Calculated properties

formula	symmetry	case	method	isotropic ¹⁷O HFCC [MHz]	anisotropic part b of the ¹⁷O hyperfine interaction (A∥ = a_iso + 2b) [MHz]	nuclear quadrupole coupling constant of ¹⁷O [MHz]	η	Voronoi atomic spin population ρ [electrons]	s-projected spin magnetization within the atom's PAW sphere [electrons]
monoclinic HfO₂	P2₁/c, no. 14	pair made of a tantalum atom occupying a hafnium lattice site and an yttrium atom occupying a hafnium lattice site (Ta(Hf)–Y(Hf)), charge +1, spin 1/2, about C1 symmetry, nucleus: O with 3 Hf at 2.06 to 2.17 Å, 2.6 Å from the atom with the most spin	HSE	-17.5	-17.0	-1.51	0.71	0.100	0.003